DFT results

FeB-type zirconium monogermanide was studied in CHGNet 0.3.0 (machine-learned potential), where its mean atomic volume equals 19.0 A^3/atom.
SrNb2S6 (space group P-31m) was studied in BLYP, where its mean atomic volume equals 26.7 A^3/atom.